Calculated properties

Within PBE+D3(BJ), W<sub>4</sub>S<sub>5</sub>Se<sub>3</sub> (Pm) (Pm order with 35% unlike pairs) is found to have a relative energy taking the Pm atomic ordering with 45% unlike-species pairs as zero of 4.652 meV/atom.
A 2D form of bismuth telluride (-1% biaxial strain in its plane) was studied in PBE+D3, where its EA equals 4.32 eV.